Crystal	Symmetry	System	Functional	Remark	Result
a single C adatom on Rh(111)	-	-	transition-state theory on RPBE with PBEsol's prefactor	the same calculation in r2SCAN+rVV10 missed its lab check on barriers	rate per path of hopping in the easiest direction (25 °C) 55 s⁻¹; rate per path of hopping in the easiest direction (100 °C) 10000 s⁻¹; rate per path of hopping in the easiest direction (250 °C) 4e+06 s⁻¹; rate per path of hopping in the easiest direction (400 °C) 1.1e+08 s⁻¹
amorphous InGaZnO4 generated with a cooling rate of 3 K/ps	-	O atom (bonded to 2 In and 2 Zn; 3.55 Å from the defect) at an O vacancy holding two H (charge 0; as two H on metals; the missing O was bonded to 2 In and 2 Zn; nearest metals In at 2.0 Å, Zn at 2.0 Å, Zn at 2.2 Å, In at 2.7 Å and Ga at 3.3 Å)	LAK on r²SCAN geometries	such values missed their lab check; a learned potential made the glass; the sign means little, as η is near 1	quadrupole coupling C_Q of ¹⁷O 3.16 MHz
indium phosphide (InP)	F-43m	primary P recoil, bonded to 4 In, 144-atom cell at 0 K, kicked about 3° off [111], 68° from pointing at a bonded neighbour, on a line that passes 2.2 Å from the In atom 4.4 Å ahead, one trajectory after a recoil of 9.09 eV	HSE06 on r²SCAN geometries	not checked against measurements	energy stored in the relaxed damage 5.46 eV
rhodium silicide (RhSi)	Pnma	Ge diffusion by exchange with a vacancy, on Si's site, paired with a vacancy of Si, axes b < a < c	RPBE on r²SCAN geometries	the same calculation in r2SCAN missed its lab check	activation energy of diffusion at a fixed vacancy concentration 0.89 eV
gas-phase protolysis TaH3Cp2 + PH3 → TaH2(PH2)Cp2 + H2	-	-	transition-state theory with Eckart tunneling on PBE0-D3(BJ)//ωB97X-D3(BJ)	the same calculation in ωB97M-V missed its lab check on rates	log10 of the rate constant in cm³ molecule⁻¹ s⁻¹ (100 °C, high-pressure limit) -35.3; log10 of the rate constant in cm³ molecule⁻¹ s⁻¹ (200 °C, high-pressure limit) -30.5; log10 of the rate constant in cm³ molecule⁻¹ s⁻¹ (300 °C, high-pressure limit) -27.4; log10 of the rate constant in cm³ molecule⁻¹ s⁻¹ (400 °C, high-pressure limit) -25.2
amorphous InGaO_x (In/Ga = 2/1)	-	In atom (bonded to 6 O at 2.06 to 2.65 Å), defect-free, quenched sample 8	r²SCAN with semicore states	such values missed their lab check, which had only other elements; a learned potential made the glass; the sign means little, as η is near 1	quadrupole coupling C_Q of ¹¹⁵In 246 MHz
cleavage of the Si-N bond in Si(NH2)2(OH)-NH2 (Si3N4 cluster model) by aqueous HF in the presence of H3PO4	-	3 further explicit waters, etchant at 1 mol/L, its parts already together, associative path	ωB97M-V/C-PCM//B3LYP-D4	this method missed its lab check; in ωB97M-V/SMD it lies below a neighboring minimum, so is no barrier from that side	Gibbs energy of the second transition state relative to the separated reactants (2 H transfers, 25 °C) -26.5 kJ/mol; Gibbs energy of the third transition state relative to the separated reactants (H transfer, 25 °C) -57.7 kJ/mol; Gibbs energy of the fifth transition state relative to the separated reactants (2 H transfers, 25 °C) -77.8 kJ/mol
product complex of the gas-phase ligand exchange Cu(acac)2 + Al(C2H5)3 → Cu(C2H5)(acac) + Al(C2H5)2(acac)	-	doublet; acac: acetylacetonate	ωB97X-D3(BJ)	-	Al-O distance (bond that the reaction forms) 1.85 Å; Al-O Mayer bond order (bond that the reaction forms) 1.24